| Formula | Method | ΔE vs. initial structure [eV] |
|---|---|---|
| Si: the Si(001) surface with 3 P and 3 H added, and 2 Si removed, structure c1f987 | PBEsol | -3.31 |